compound & space group & theory & result \\
\hline
monoclinic BaNi$_3$Si$_2$ (barium nickel silicide) & C2/m, No. 12 & r2SCAN & nearest neighbours (Ni–Si) 2.20 Å; nearest neighbours (Ba–Si) 3.33 Å \\
PbNiPuO6 & P-31c & r2SCAN+U & nearest neighbours (Ni–O) 2.05 Å; nearest neighbours (Pu–O) 2.06 Å; nearest neighbours (Pb–O) 2.20 Å \\
Sr2CaAu4Ga3 & P-4m2 & r2SCAN & nearest neighbours (Au–Ga) 2.55 Å; nearest neighbours (Ca–Au) 2.88 Å; nearest neighbours (Sr–Au) 3.41 Å \\
cubic CaScAgAu intermetallic & F$\bar{4}$3m, No. 216 & r2SCAN & nearest neighbours (Ca–Au) 3.03 Å; nearest neighbours (Sc–Ag) 3.03 Å \\